We ran transition-state theory on HSE06-D3(BJ)//r2SCAN+rVV10 with a ωB97M-V cluster correction on the reaction O-H* + Si(OEt)4 + H2O → O-Si(OEt)3* + EtOH + H2O (first ligand exchange) on OH-terminated α-cristobalite SiO2(101) with 4.9 OH nm⁻² as single silanols (calculated in a cell of 1.63 square nanometers) (remark: r2SCAN+rVV10 missed its lab check on barriers; a higher saddle may lie on the way) and found that its log10 of the rate constant of crossing the barrier in s⁻¹ (from the adsorbed state, 100 °C) is -5.4, its log10 of the rate constant of crossing the barrier in s⁻¹ (from the adsorbed state, 200 °C) is -1.8, its log10 of the rate constant of crossing the barrier in s⁻¹ (from the adsorbed state, 300 °C) is 0.5 and its log10 of the rate constant of crossing the barrier in s⁻¹ (from the adsorbed state, 400 °C) is 2.1.
When the second intermediate in the aqueous cleavage of the Si-N bond of Si(OSiH3)2(NH2)-NHSiH3 (a cluster model of silicon oxynitride) by HO2⁻ (keeping its O-O bond) (3 further explicit waters, etchant at 1 mol/L, associative path; at this point: adduct) is calculated with B3LYP-D4/C-PCM, the Si-N distance (bond to the leaving group) is 2.007 Å.
We ran DFT-r2SCAN on an O atom (bonded to 1 In and 3 Zn; 3.99 Å from the defect) at interstitial H (charge -1; as H on metal; nearest metals Zn at 1.7 Å, Zn at 1.7 Å, Zn at 2.9 Å, Zn at 3.1 Å and Zn at 3.2 Å) in amorphous In-Zn oxide (In:Zn = 1:5) (remark: such values missed their lab check; a learned potential made the glass; usually not the lowest form at this charge) and found that its quadrupole coupling C_Q of ¹⁷O is 3.22 MHz and its field-gradient asymmetry η is 0.32.
We ran RPBE//rev-vdW-DF2 on the reaction PH* → H* + P* on Pt(111) (remark: the saddle is mainly another motion than the bond's breaking) and found that its activation barrier from the adsorbed reactant is 0.53 eV.
We ran RPBE on rescaled r2SCAN geometries on a freestanding 0.43 nm thick membrane with (111) surface orientation, made of rhodium aluminide (RhAl) (No. 221) (5 atomic planes, top and bottom surfaces terminated by aluminum) (remark: not checked against measurements) and found that its excess energy over the bulk crystal (0 K, surplus atoms referred to Al metal) is 0.566 eV/atom and its excess energy per nominal surface area (0 K, surplus atoms referred to Al metal) is 1.44 J/m².
When a Si atom (bonded to 3 O at 1.61 to 1.66 Å and 1 Si at 2.27 Å; 2.6 Å from the defect's centre; 1.6 Å into the amorphous SiO2 from the interface) at an O vacancy (charge 0; 0.6 Å into the amorphous SiO2 from the interface) in a stack of orthorhombic Hf0.5Zr0.5O2(100) film on an amorphous SiO2 substrate is calculated with PBEsol ΔSCF on HSE06 geometries (remark: atoms' shifts narrowly missed their lab check; one small model of the interface; the alloy is an ordered stand-in; includes a wider rearrangement of the stack; the frozen core made Si's shifts 12% too large in test molecules), the core-level Si 2p binding-energy shift (relative to the same atom without the defect) is -0.97 eV, the initial-state part of the Si 2p shift (relative to the same atom without the defect) is -0.64 eV and the final-state (screening) part of the Si 2p shift (relative to the same atom without the defect) is -0.33 eV.
We ran B3LYP-D4/C-PCM on the third intermediate in the aqueous cleavage of the Ti-N bond of Ti(OOH)(OH)2-NHTi(OH)3 (a cluster model of titanium nitride in peroxide) by H2O2 (keeping its O-O bond) (3 further explicit waters, etchant at 1 mol/L, a path on which the metal first binds the new group; at this point: with the bond whole and a new group other than water on the metal) and found that its Ti-N distance (bond to the leaving group) is 2.154 Å.
We ran DFT-PBEsol on the band of the torsion of CH3 bonded to C (mixed with the motion of the slab's own bonds; one mode per cell) at the reacting site after the step N-H* + Hf(NEtMe)4 → N-Hf(NEtMe)3* + HNEtMe on (NH2 + H)/Si(100)-(2×1) with one pair on every dimer and all pairs oriented alike along the row (cell covering 1.2 square nanometres) (remark: not checked against measurements; the product may have lower forms; less sure, as it couples to atoms that were held) and found that its infrared intensity (per cell, field normal to the surface) is 0.5 km/mol.
When Si on Zr's site next to interstitial O in monoclinic ZrO2 (P21/c) (charge +1, spin 1/2, about C1 symmetry, nucleus: O with 4 Zr at 2.13 to 2.27 Å, 3.62 Å from the atom with the most spin) is calculated with DD-PBE0 on HSE06 geometries, the isotropic ¹⁷O hyperfine coupling a is -4.31 MHz, the axial ¹⁷O hyperfine coupling b (A∥ = a + 2b) is -3.11 MHz, the quadrupole coupling eQVzz/h of ¹⁷O is -0.77 MHz and the net spin on the atom (in its Voronoi cell) is 0.017 electrons.
When the W/o-Hf0.5Zr0.5O2/W stack in short circuit ((001)-oriented Pca2_1 film, (110)-oriented metal) (8 cation monolayers, ordered alloy, bcc W electrodes strained to the film's in-plane lattice, abrupt single-domain, P up relative to a cubic fluorite reference, one O added between cation planes 6 and 7 numbered from the bottom, 1 per 79 Å², neutral supercell) is calculated with PBEsol on r2SCAN+rVV10 geometries (remark: not checked against measurements; the added atom left the layer that it was put in), the formation energy of the added O (relative to O2 at 0 K, uncorrected) is -2.37 eV.
We ran DFT-r2SCAN on Nb-for-W substitution in amorphous WSi2 (mean of the per-site values) (remark: not checked against measurements; a learned potential made the glass) and found that its substitution energy (against bulk Nb and bulk W) is -0.60 eV.
We ran binary-encounter-Bethe (BEB) theory on G0W0 levels//ωB97X-D3(BJ) on gaseous Co(CO)2(NO)(NCMe) (name: (acetonitrile)dicarbonyl(nitrosyl)cobalt) (remark: not checked against measurements; spin-contaminated) and found that its total electron-impact ionization cross section at 50 eV is 18.0 Å², its total electron-impact ionization cross section at 70 eV is 19.9 Å², its total electron-impact ionization cross section at 100 eV is 20.4 Å², its total electron-impact ionization cross section at 200 eV is 17.7 Å², its total electron-impact ionization cross section at 500 eV is 11.3 Å² and its total electron-impact ionization cross section at 1000 eV is 7.11 Å².
When randomly placed Sb atoms on Al sites in Al3Sc (Pm-3m) (12.0 per 100 lattice sites, or 16% of the Al sites) is calculated with r2SCAN on PBEsol geometries, the rough share of the projected density of states at the Fermi level (on Sc) is 55 %, the rough share of the projected density of states at the Fermi level (on Al) is 32 % and the rough share of the projected density of states at the Fermi level (on Sb) is 13 %.
We ran DFT-r2SCAN on interstitial B (B_i) in gallium nitride (GaN) (charge state +1) and found that its distance from B to N (the nearest N) is 1.28 Å, its stretching force constant between B and N (the nearest N) is 67.2 eV/Å², its distance from B to Ga (the nearest Ga) is 1.93 Å, its stretching force constant between B and Ga (the nearest Ga) is 15.9 eV/Å², its distance from B to Ga (the 2nd to 4th nearest Ga) is 2.47 Å and its stretching force constant between B and Ga (the 2nd to 4th nearest Ga) is 2.6 eV/Å².
We ran a mean-field microkinetic model on optB88-vdW//rev-vdW-DF2 (worse than guessing on published processes) on thermal ALD of W on W(110) from WOCl4, then NH3, then H2 (doses: 10 Pa for 2 s then 100 Pa for 10 s then 100 Pa for 10 s, with 5 s purges) (remark: this model missed its lab check; depends on steps whose barriers are unknown; saturation is unsure, as dense layers rebuild the surface) and found that its lowest temperature of the ALD window (scanned from 50 to 400 °C) is 375 °C and its highest temperature of the ALD window (scanned from 50 to 400 °C) is 400 °C.
We ran LDA on r2SCAN+rVV10 geometries on ferroelectric orthorhombic (Pca2_1) Hf0.5Zr0.5O2(111) sandwiched between short-circuited Pt(111) electrodes (6 cation planes thick, ordered alloy, fcc Pt strained to fit the film, abrupt single-domain model, polarization counted from cubic fluorite, with 1 O added for each outermost cation at its top interface, at the top electrode) (remark: the same calculation in r2SCAN+rVV10 missed its lab check; an electrode reconstructed; includes any change in the interface's bonding) and found that its change in the electron barrier on polarization switching (pointing away from the electrode minus toward it) is -0.26 eV.
We ran DFT-r2SCAN on a Zr dopant on a Ti site (ZrTi) in titanium monosilicide (TiSi) (No. 62) and found that its Bader charge of Zr is 1.32 e, its magnetic moment of Zr is 0 μB, its relaxation volume is 6.5 Å³, its shortest Zr-Si distance is 2.62 Å and its shortest Zr-Ti distance is 3.19 Å.
We ran rev-vdW-DF2 on the reaction Rh(EtCp)(cod)* → Rh(cod)* + (EtCp)* on Rh(111) precovered with 5.7 NH per nm² (1.57 nm² cell, cod: 1,5-cyclooctadiene) (remark: the saddle is mainly another motion than the bond's breaking) and found that its Rh-C distance in the transition state (breaking bond) is 2.23 Å, its magnitude of the transition state's imaginary frequency (rigid slab) is 53 cm-1, its net Bader charge on the adsorbate in the transition state is -0.12 e and its zero-point correction to the forward barrier is -0.18 eV.
When N on O's site near the interface of amorphous Al2O3 on amorphous InGaZn4O7 (5.2 Å into the amorphous Al2O3 from interface 1, at a site bonded to 3 Al, Fermi level at the VBM of amorphous InGaZn4O7, against N2 molecules and O2 molecules) is calculated with HISS (remark: one site in one model; not checked against measurements), the formation energy (charge +1) is 2.47 eV, the formation energy (charge 0) is 5.11 eV and the formation energy (charge -1) is 7.74 eV.
We ran DFT-HSE06 on interstitial C (C_i) in ordered Mg0.5Zn0.5Se (No. 115) (alloy with an ordered atomic arrangement) (remark: this charge state isn't settled) and found that its distance from the C atom to its nearest neighbour, Se (charge +3) is 1.90 Å, its distance from the C atom to its nearest neighbour, Se (charge +2) is 1.87 Å, its distance from the C atom to its nearest neighbour, Zn (charge +1) is 1.92 Å, its distance from the C atom to its nearest neighbour, Se (charge 0) is 1.84 Å and its distance from the C atom to its nearest neighbour, Se (charge -1) is 1.91 Å.
We ran LC-ωPBE-D3(BJ)/SMD//B3LYP-D4 with no outer waters on the aqueous conversion of [Ba(C2H7O7P2)(H2O)6]⁺ (dodecahedral, singlet, ligand bound by 2 phosphoryl O, protonated at alcohol O and phosphoryl O ×3) to [Ba(C2H7O7P2)(H2O)7]⁺ (capped square antiprismatic, singlet, ligand bound by 1 alcohol OH and 1 phosphoryl O, protonated at coordinated alcohol O and phosphoryl O ×3) (balanced by liquid water; ligand, in any protonation state: 1-hydroxyethane-1,1-diphosphonate) (remark: not checked against measurements) and found that its standard Gibbs energy change at 25 °C is 25.7 kJ/mol.
When the gas-phase dissociative electron attachment e⁻ + BMe2(CH2SiMe3) → BMe(CH2SiMe3) + CH3⁻ is calculated with ωB97M-V//ωB97X-D3(BJ) (remark: not checked against measurements), the thermochemical threshold energy at 0 K is 4.43 eV.
When Bi on Al's site in Ga7AlAs8 (F-43m) (an ordered alloy) is calculated with r2SCAN with HSE06 band edges (remark: a further charge may be stable), the highest stable charge is 2 e and the lowest stable charge is 0.00 e.
We ran r2SCAN+rVV10 on a single Ti adatom on Ru(0001) under 3% of biaxial tension (remark: this method missed its lab check on metal adatoms) and found that its adsorption energy from the free atom (negative if bound) is -6.002 eV.
When the recoil ejection of O from the surface of fluorinated monoclinic HfO2(-111) surface with 18.3 F atoms per nm² (50° off-normal (outward) kick at a random open azimuth to the O with 3 O-Hf bonds to the surface, height 1.84 Å below the highest atom, 14.48 eV, one trajectory, 1.31 nm² cell, 0 K) is calculated with r2SCAN molecular dynamics, the kinetic energy of the O along the normal (at 70.88 fs) is 1.00 eV and the kinetic energy of the O along the normal (at 85.28 fs) is 0.98 eV.
We ran PBEsol on r2SCAN geometries on Bi on Nb's site in NbAl3 (I4/mmm) (rich limits set by the pure elements or spontaneous vacancies, ignoring other compounds) (remark: not checked against measurements) and found that its solution energy (Nb-rich, Bi from bulk Bi) is 5.47 eV and its solution energy (Al-rich, Bi from bulk Bi) is 3.77 eV.
We ran PW6B95-D3(BJ)//ωB97X-D3(BJ) on the gas-phase ligand exchange RhHCl2 + SiH4 → RhH2Cl + SiH3Cl (remark: not checked against measurements) and found that its activation enthalpy at 298 K (from separated reactants, triplet path) is 57.0 kJ/mol.
We ran DFT-r2SCAN on the complex formed by a missing B atom and a Hf dopant on a B site (VB–HfB) in c-boron nitride (at the lowest point of the migration energy curve) (remark: not checked against measurements) and found that its relaxation volume (charge -2, Fermi level at the valence band top) is 16.6 Å³ and its relaxation volume (charge -2, Fermi level at the conduction band bottom) is 15.5 Å³.
We ran B3LYP-D4/C-PCM on the second transition state for Ge–Si bond cleavage in Ge(SiH3)(OH)2-SiH3 (SiGe cluster model) by HF in aqueous solution (2 further explicit waters, etchant at 1 mol/L, direct path with no adduct; at this point: 2 H transfers) and found that its Ge-Si distance (bond to the leaving group) is 4.120 Å and its magnitude of the imaginary frequency is 240 cm-1.
When monoclinic P21/c HfO2 co-doped with Al (3.12%) and P (3.12%) on the cation sublattice (cell and ions relaxed to zero stress, single Hf30AlPO64 SQS cell) is calculated with r2SCAN+rVV10, the density is 9.758 g/cm³ and the effective polar phonon frequency is 341 cm-1.
We ran r2SCAN+rVV10 on a wurtzite-phase Al0.67Sc0.33N (0001) layer between two grounded Ti-terminated TiN (111) contacts (8 cation planes thick, ordered alloy with zigzag chains of the rarer cation, rock-salt TiN strained to fit the film, single domain, with 1/3 O added for each outermost cation at its top interface, at the top electrode) (remark: this method missed its lab check; the electrode is strained by up to 5.6%; an interface reacted; sensitive to spin; carriers spilled into the film in r2SCAN+rVV10, so barriers and fields reflect a pinned band edge, not the interface; includes any change in the interface's bonding) and found that its change in the electron barrier on polarization switching (pointing away from the electrode minus toward it) is -1.80 eV and its effective screening length is -0.067 Å.
We ran DFT-HSE06 on a Mo dopant on a Zn site (MoZn) in zinc oxide (ZnO) (charge +2, spin 1, about C3v symmetry, nucleus: O with 1 Mo at 1.91 Å and 3 Zn at 2.05 to 2.13 Å, 1.91 Å from the atom with the most spin, mean of 3 alike) and found that its isotropic ¹⁷O hyperfine coupling a is 0.33 MHz, its axial ¹⁷O hyperfine coupling b (A∥ = a + 2b) is -5.45 MHz, its quadrupole coupling eQVzz/h of ¹⁷O is 2.64 MHz, its field-gradient asymmetry η is 0.06, its net spin on the atom (in its Voronoi cell) is 0.063 electrons and its net p spin on the atom (in its PAW sphere) is 0.019 electrons.